Calculated properties

When NbTeSe (P2₁/m) is calculated with r2SCAN+rVV10, the ρ_calc is 6.66 g/cm^3, the formation energy with respect to competing phases is 56 meV/atom, the cohesive energy per atom is 4.72 eV atom⁻¹ and the DOS at EF is 0.60 per eV per atom.
When ScGa₁₁Si₃₆C₃₆N₁₂ (Cm) is calculated with DFT (r2SCAN), the ρ_calc is 3.97 g/cm^3, the formation energy with respect to competing phases is 63 meV/atom and the cohesive energy per atom is 5.98 eV atom⁻¹.
When RbInMo₂O₈ (P-3m1) is calculated with DFT (r2SCAN), the ρ_calc is 3.83 g/cm^3, the formation energy with respect to competing phases is 7 meV/atom and the cohesive energy per atom is 5.23 eV atom⁻¹.
When Hf4CdC3 (P63/mmc) is calculated with DFT (r2SCAN), the ρ_calc is 11.90 g/cm^3, the formation energy with respect to competing phases is -1 meV/atom, the cohesive energy per atom is 7.10 eV atom⁻¹ and the DOS at EF is 0.20 per eV per atom.
We ran r2SCAN+rVV10 on K₅Br₄Cl (R-3m) and found that its ρ_calc is 2.69 g/cm^3, its formation energy with respect to competing phases is 2 meV/atom and its cohesive energy per atom is 3.22 eV atom⁻¹.
When NbVMo2B4 (Amm2) is calculated with DFT (r2SCAN), the ρ_calc is 7.67 g/cm^3, the formation energy with respect to competing phases is 17 meV/atom, the cohesive energy per atom is 6.59 eV atom⁻¹ and the DOS at EF is 0.44 per eV per atom.
When Sc₂Zr₃N₄ (R-3m) (spin polarization neglected) is calculated with DFT (r2SCAN), the ρ_calc is 5.90 g/cm^3, the cohesive energy per atom is 6.74 eV atom⁻¹ and the DOS at EF is 0.464 per eV per atom.
We ran DFT (r2SCAN) on TlAsO₂ (Cc) and found that its ρ_calc is 6.63 g/cm^3, its formation energy with respect to competing phases is -9 meV/atom and its cohesive energy per atom is 3.78 eV atom⁻¹.
We ran DFT (r2SCAN) on DyMn₂O₆ (P-31m) and found that its ρ_calc is 6.10 g/cm^3, its formation energy with respect to competing phases is 61 meV/atom and its DOS at EF is 0.63 per eV per atom.
When D023 HfAl₃ (I4/mmm) is calculated with DFT (r2SCAN), the ρ_calc is 6.39 g/cm^3, the formation energy with respect to competing phases is -55 meV/atom, the cohesive energy per atom is 4.72 eV atom⁻¹ and the DOS at EF is 0.27 per eV per atom. Measurements on it find a density of 6.31 g/cm³ (X-ray).
When MgPd₁₄Sb (P4/mmm) is calculated with DFT (r2SCAN), the ρ_calc is 11.11 g/cm^3, the formation energy with respect to competing phases is 13 meV/atom, the cohesive energy per atom is 4.08 eV atom⁻¹ and the DOS at EF is 1.05 per eV per atom.
We ran DFT (r2SCAN) on Ga2V4O9 (P-3c1) and found that its ρ_calc is 5.43 g/cm^3, its formation energy with respect to competing phases is 37 meV/atom and its cohesive energy per atom is 5.76 eV atom⁻¹.